cation-anion co-doped m-ZrO$_2$ (P21/c), V on 6.25% of cation sites, N on 3.12% of anion sites, stress-free, Zr$_{30}$V$_2$O$_{62}$N$_2$ SQS supercell, one configuration
functional: DFT-LDA
remark: not checked against measurements
energy difference from the polar Pca2_1 phase, E − E(Pca2_1): -43.7 meV per formula unit

near-interface O dangling-bond defect backed by a single Si, for SiO$_2$ on Si(110), 5.7 Å into the amorphous SiO2 from interface 1, total charge 0, reaction: O-H + H′2 → O-H′ + HH′
functional: HISS
remark: one path at one site in one model; the same calculation in HSE06 missed its lab check
energy of the initial state with respect to a lone neutral passivated site and a free H$_2$ molecule: 0.06 eV
ΔE$_{TS}$ relative to a lone neutral passivated DB and H$_2$ gas: 3.06 eV
E$_{final}$ − [E(isolated neutral passivated site) + E(H$_2$, gas)]: 0.06 eV

interstitial hydrogen near the interface between GeO$_2$ and Ge(110), 7.7 Å from interface 1 into the Ge, q = +1: bonded to 2 Ge, q = -1: bonded to 1 Ge
functional: DFT (r2SCAN)
remark: one site in one model; one charge is only metastable; the same calculation in HSE06 missed its lab check
thermodynamic charge-state transition energy (+1/0) from the top of the germanium valence band: 0.44 eV

the gas-phase ligand exchange CoCl2 + AlI3 → CoClI + AlClI2
functional: ωB97X-D3(BJ)
r(Co–Cl) of the reacting bond in the first reactant: 2.09 Å
Mayer bond index for the Co-Cl bond that reacts in the first reactant: 1.13
q$_{Hirshfeld}$(Co) in the first reactant: 0.44 e
r(Al-I) for the reacting bond of reactant 2: 2.43 Å
Al-I Mayer BO (reacting bond, reactant 2): 1.29
Hirshfeld charge at the Al center of the second reactant: 0.35 e